First-principles data

1. GaN (gallium(III) nitride), silicon-lithium pair (Si_Ga–Li_Ga), net charge 0, electron spin 1/2, roughly Cs local symmetry: PBEsol on HSE06 geometries net spin on all the Ga atoms 0.00 electrons, net spin on all the Li atoms 0.02 electrons, net spin on all the N atoms 0.98 electrons, net spin on all the Si atoms 0.00 electrons
2. GaP (gallium(III) phosphide), vacancy-zinc pair (V_P–Zn_Ga), spin-1/2 defect with charge +1 in a roughly C_3v configuration: r²SCAN on HSE06 geometries (remark: this charge is never the stable one) net spin on all the Ga atoms 0.72 electrons, net spin on all the P atoms 0.24 electrons, net spin on all the Zn atoms 0.04 electrons
3. InGaZnO4 in P2/m, W on In's site, Ga and Zn ordered in rows, charge +1, spin 1, on the In site with 6 O at a mean 2.19 Å, about C2h symmetry: PBEsol on HSE06 geometries (remark: sensitive to the k-mesh) net spin on all the Ga atoms 0.02 electrons, net spin on all the In atoms 0.12 electrons, net spin on all the O atoms 0.50 electrons, net spin on all the W atoms 1.33 electrons, net spin on all the Zn atoms 0.02 electrons